First-principles data

crystal  space group  system  theory  mean atomic volume [Å3/atom]
Mg3BeH4F4  C2  -  PET-MAD-S 1.6 (machine-learned potential)  17.0
ZnO2  No. 205  -  optPBE-vdW  10.2
TiMoGeC3  No. 156  (0001) biaxial strain, ε = +1.6%  r²SCAN  12.9
ordered Hf0.25Zr0.75Al  No. 8  -  PET-OMAD-S (machine-learned potential)  19.0